Computed values

## MgO, substitutional nitrogen on the oxygen site (N_O), charge +2, spin 1/2, about C2v symmetry, nucleus: Mg with 5 O at 2.01 to 2.11 Å and 1 N at 2.33 Å, 2.33 Å from the atom with the most spin, mean of 2 alike
PBEsol on HSE06 geometries results
remark: this charge is never the stable one
²⁵Mg NQCC: 4.36 MHz
∫(ρ↑ − ρ↓) dV over the atom's Voronoi cell: 0.021 electrons